* SrLaY2Co (No. 123): DFT-r2SCAN ħω_p 1.99 eV, Fermi-surface rms average of v_F 2.56 ×10⁵ m/s, product of electrical resistivity ρ and carrier mean free path λ 35.0 ×10⁻¹⁶ Ω m², ω_p,min 1.87 eV, largest principal value of ω_p 2.05 eV, electrical resistivity times electron mean free path (ρ·λ) for transport along the best axis 33.8 ×10⁻¹⁶ Ω m²
* La13Zn2 (No. 2): DFT-r2SCAN average volume of lanthanum atoms by Bader partitioning 35.4 Å3, average volume of zinc atoms by Bader partitioning 31.2 Å3
* BaSrPdAg (No. 216): DFT-r2SCAN volume 29.4 A^3/atom
* CaNiCu2Ga4 (R-3m): DFT-r2SCAN volume 16.3 A^3/atom
* Sc2CuZn5 (No. 63): DFT-r2SCAN zz component of the Cu electric-field-gradient tensor in its principal axis system 3.22 ×10²¹ V/m², η_Q(Cu) 0.60, magnitude of e²qQ/h at the Cu site 17.1 MHz, highest NQR transition frequency for Cu 9.06 MHz
* BaCuGe2 (No. 63): DFT-r2SCAN bulk modulus 60 GPa
* MnPt3O8 (No. 166): r²SCAN+rVV10 m_e* in the ab plane 2.7 m_0, effective mass of electrons along the crystallographic c axis 2.8 m_0
* Tl2SiS3 (P-1): r²SCAN+rVV10 shifted to the HSE06 gap RI (long-wavelength limit) 2.55, high-frequency dielectric constant ε_∞ 6.50, real part of the complex refractive index at 589 nm 2.75, long-wavelength Δn 0.156, double refraction for 589 nm light 0.206, Abbe number 9.1